First-principles data

ferroelectric orthorhombic hafnium dioxide, W atom occupying a Hf lattice site, charge -2, spin 1, about C1 symmetry, nucleus: O with 3 Hf at 2.02 to 2.76 Å and 1 W at 2.09 Å, 2.09 Å from the atom with the most spin by HSE06 (remark: this charge is never the stable one; the electron may be partly the host's own) => ¹⁷O principal hyperfine coupling constant (smallest in magnitude) 0.99 MHz, ¹⁷O HFC principal value Aii (second largest in magnitude) -2.08 MHz, principal component of A(¹⁷O) with the largest absolute value 7.27 MHz, core contribution to the ¹⁷O Fermi contact term 1.40 MHz
m-zirconium oxide, pair made of a La atom occupying a Zr lattice site and a Ti atom occupying a Zr lattice site, charge -2, spin 1/2, about C1 symmetry, nucleus: O with 1 Ti at 1.92 Å, 1 Zr at 2.05 Å and 1 La at 2.27 Å, 1.92 Å from the atom with the most spin by HSE06 => ¹⁷O principal hyperfine coupling constant (smallest in magnitude) -0.63 MHz, ¹⁷O HFC principal value Aii (second largest in magnitude) 5.45 MHz, principal component of A(¹⁷O) with the largest absolute value 8.41 MHz, core contribution to the ¹⁷O Fermi contact term -0.24 MHz
ordered Hf0.5Zr0.5O2 (Pc, monoclinic), pair made of an Y atom occupying a Zr lattice site and an Y atom occupying a Zr lattice site, polar orthorhombic phase, Hf and Zr in alternate (001) planes, charge -1, spin 1/2, about C1 symmetry, nucleus: O with 2 Hf at 2.09 to 2.12 Å and 1 Zr at 2.22 Å, 2.71 Å from the atom with the most spin by HSE06 (remark: this charge is never the stable one) => ¹⁷O principal hyperfine coupling constant (smallest in magnitude) 0.41 MHz, ¹⁷O HFC principal value Aii (second largest in magnitude) 0.68 MHz, principal component of A(¹⁷O) with the largest absolute value -26.5 MHz, core contribution to the ¹⁷O Fermi contact term 7.58 MHz
α-aluminium oxide, pair made of a Mg atom occupying an Al lattice site and an Y atom occupying an Al lattice site, charge +1, spin 1, about C1 symmetry, nucleus: O with 3 Al at 1.88 to 2.13 Å, with the most spin by HSE06 => ¹⁷O principal hyperfine coupling constant (smallest in magnitude) 31.3 MHz, ¹⁷O HFC principal value Aii (second largest in magnitude) 31.7 MHz, principal component of A(¹⁷O) with the largest absolute value -140 MHz, core contribution to the ¹⁷O Fermi contact term 48.1 MHz